Al1 Pt2 Sc2 (C2/m); r2SCAN; volume 18 Å³/atom
Ir1 P1 S1 (P2_13); r2SCAN+rVV10 (remark: the crystal is unstable); energy given off on taking up O2 4.62 eV per molecule
K3YIr2O9 (P-3m1); HSE06; largest atomic moment 1.06 μB; magnetisation 0.00 T; lead of parallel spins over the best other order -153 meV per magnetic atom
F6 Fe1 V1 (Fm-3m); r2SCAN+U; energy of formation -2.9 eV/atom
Co4 Si2 Sn1 Ti3 (P3m1); r2SCAN; energy of formation -0.6 eV/atom
La1 P1 S1 (Pnma), start: r²SCAN; G0W0@r2SCAN; least direct gap by G0W0 from r2SCAN 1.37 eV; excess of the least direct gap over the band gap by G0W0 from r2SCAN 0.47 eV
Pt3 Se4 Tl2 (Cmmm); r2SCAN+rVV10; density 10.60 g/cm³; cohesive energy 4.16 eV/atom; states at Fermi level 0.04 per eV per atom
Cl1 Co2 F5 (C2); r2SCAN+U; net moment 0.0 μB/atom